Compound, Space group, Case, Theory, Remark, Surface energy σ [J m-2]
beta-Ge3N4, P63/m, "(0001) surface, 7.7 Å film", DFT-LDA, doubtful: it includes the strain energy of another functional's geometry, 2.31
MoSi2-type Hf2Cu, I4/mmm, "(001) surface, 16.8 Å film", GGA-PBE, -, 2.59